First-principles data

| Formula | Symmetry | Case | Functional | Remark | Result |
|---|---|---|---|---|---|
| tetragonal VMo<sub>2</sub> | I4/mmm | neutral C<sub>i</sub>, in the molybdenum-rich limit, using a cell of 27 atoms | LDA | doubtful: it includes the strain energy of another functional's geometry | formation energy -0.09 eV |
| Zn2PbGeAs4 | C2 | - | r²SCAN | - | computed band gap 0.00 eV |
| monoclinic NbWMoSe<sub>6</sub> | Cm | - | rev-vdW-DF2 | - | density of states N(E) averaged over approximately E<sub>F</sub> ± 0.2 eV 0.421 states/eV per atom |
| monoclinic Al<sub>3</sub>N<sub>2</sub>P | Cm | - | GW (G₀W₀@r²SCAN) | - | computed largest energy gap near the Fermi level 1.453 eV; computed energy separation between the highest filled and lowest empty states 1.453 eV |
| Al2B6P2Sb5As | Cm | - | PBEsol | doubtful: the cell and its end members may not have kept one structure | enthalpy of mixing ΔH<sub>mix</sub> from the Pm end members AlB<sub>3</sub>PAs<sub>3</sub> and AlB<sub>3</sub>PSb<sub>3</sub> -11.97 meV/atom |
| tetragonal HfMn<sub>2</sub>P<sub>2</sub> | I4/mmm | (100) face, 7.6 Å thick layer | r²SCAN+rVV10 | doubtful: it includes the strain energy of another functional's geometry | surface energy σ 2.31 J/m² |
| tetragonal La<sub>2</sub>Pt<sub>3</sub>HgSn<sub>4</sub> | P-4m2 | - | PBEsol | - | density of states N(E) averaged over approximately E<sub>F</sub> ± 0.4 eV 0.395 states/eV per atom |
| tetragonal MgHf<sub>2</sub>Ir<sub>3</sub> | P4/mmm | - | LDA | doubtful | density of states N(E) averaged over approximately E<sub>F</sub> ± 0.2 eV 0.454 states/eV per atom |
| rhombohedral SrMgPdAg | R3m | - | r²SCAN+rVV10 | - | density of states N(E) averaged over approximately E<sub>F</sub> ± 0.4 eV 0.360 states/eV per atom |
| La3ScO6 | R3 | - | r²SCAN-L | doubtful: the cell isn't fully relaxed | volume per atom 15.7 Å3/atom |
| monoclinic Ag<sub>2</sub>Cr<sub>2</sub>SiS<sub>6</sub> | C2/m | (010) face, 15.4 Å thick layer | r²SCAN+rVV10 | not the ground state | net magnetization 0.55 Bohr magnetons per atom |
| triclinic Y<sub>6</sub>GeP<sub>2</sub>Se<sub>3</sub> | P-1 | neutral V<sub>Se</sub> (site 1 of 2), pure-element reservoirs, 36-atom supercell | SOGGA | doubtful: it includes the strain energy of another functional's geometry | formation energy 4.31 eV |